| Crystal | Space group | Method | Heat of formation [eV per atom] |
|---|---|---|---|
| Ni$_4$Sr$_4$SbAs$_3$N$_2$ | P1 | r2SCAN | -0.74 |